First-principles data

At the r2SCAN meta-GGA level, TaHf2N3 [Cm] shows a ΔE_f of -1.49 eV per atom.
At the r2SCAN meta-GGA level, Cd3Mg3S5Se [P3m1] shows a ΔE_f of -1.19 eV per atom.
According to GGA-PBEsol, antiperovskite lithium oxybromide [Pm-3m] has a ΔE_f of -1.78 eV per atom.
According to GGA-PBE, PdAu [Imma] (remark: doubtful: it includes the strain energy of another functional's geometry) has a ΔE_f of -0.07 eV per atom.
According to GGA-PBEsol, Ba2LaSbO6 [R-3] has a ΔE_f of -2.72 eV per atom.
According to r2SCAN+D3(BJ), Janus SnSSe has a ΔE_f of -0.51 eV per atom.
At the DFT-LDA level, ReW3Se4Te4 [P3m1] (remark: doubtful: it includes the strain energy of another functional's geometry) shows a ΔE_f of -0.15 eV per atom.
At the GGA-PBEsol level, La5Sn3 [P6_3/mcm] shows a ΔE_f of -0.70 eV per atom.
According to vdW-DF-cx, Ti2Cl3I3 [Pm] has a ΔE_f of -1.62 eV per atom.
According to GGA-PBE, HfMo2SnO8 [P-4m2] has a ΔE_f of -2.06 eV per atom.
At the PET-OMat-S (machine-learned potential) level, TaNb4C5 [C2/m] shows a ΔE_f of -0.55 eV per atom.
According to GGA-PBEsol, HfZrTi2Si4 [Pm] has a ΔE_f of -0.87 eV per atom.
At the RPBE level, Al2Mo [P-3m1] shows a ΔE_f of -0.14 eV per atom.
At the SevenNet-0 (machine-learned potential) level, Zn2GaAl3O8 [Cm] shows a ΔE_f of -2.30 eV per atom.
According to GGA-PBE, InGa2AsSb2 [I-4m2] has a ΔE_f of -0.17 eV per atom.
At the DFT-LDA level, InAlGa2O6 [Cm] shows a ΔE_f of -2.31 eV per atom.